Formula; Case; Theory; Remark; Result
α-quartz SiO2 (10-10) slab, vicinal silanol coverage 7.6 nm⁻²; etch step (*O)3SiF + H2O(g) → (*O)2SiF(OH) + *OH (H2O breaking the Si-O back bond), supercell cross-section 1.31 nm²; rev-vdW-DF2//r2SCAN+rVV10; r2SCAN+rVV10 missed its lab check on barriers; "activation energy from the adsorbed state 1.50 eV; transition-state energy relative to the separated reactants 0.74 eV; energy barrier for the reverse reaction 1.03 eV"
amorphous Si3N4 with 4.3 NH2 and 4.3 NH per nm²; reaction N-H* + SiH3(NiPr2) → N-SiH3* + HNiPr2 (first ligand exchange), slab area 1.16 nm² per cell; rev-vdW-DF2//r2SCAN+rVV10; "r2SCAN+rVV10 missed its lab check on barriers; its edge-sharing tetrahedra may be unusually reactive; one patch of a glass that a learned potential made"; "activation energy from the adsorbed state 1.15 eV; transition-state energy relative to the separated reactants 0.51 eV; reverse activation energy relative to the adsorbed products 1.37 eV; overall barrier height including desorption, max(Ej − Ei) over all states i and later states j 1.15 eV"
clean germanium (111) surface with a 2×2 array of adatoms; "reaction Si3H8(g) → SiH(SiH3)2* + H* (dissociative adsorption; SiH(SiH3)2 goes to the Ge rest atom and H to the Ge adatom) at an adatom and the nearest rest atom (bare Ge and bare Ge), periodic surface cell, 1.66 nm²"; r2SCAN+rVV10; this method missed its lab check on barriers; "activation energy from the adsorbed state 0.74 eV; transition-state energy relative to the separated reactants 0.28 eV; activation energy for the back reaction 0.68 eV; overall activation energy, largest rise from any state to a later one 0.74 eV"
(110)-oriented silicon in which every top surface atom carries one H atom; etch step (*Si)(*SiH)2Si• + C2F6(g) → (*Si)(*SiH)2SiF + CF3(CF2)(g) (the dangling bond taking F from C2F6), supercell cross-section 1.25 nm²; HSE06-D3(BJ)//r2SCAN+rVV10 with a ωB97M-V cluster correction; "r2SCAN+rVV10 missed its lab check on barriers; semilocal DFT tends to lower or remove radicals' barriers"; "activation energy from the adsorbed state 1.45 eV; transition-state energy relative to the separated reactants 1.30 eV; reverse activation energy relative to the adsorbed products 1.93 eV; maximum energy increase from any state to any later state along the reaction path, counting desorption 1.45 eV"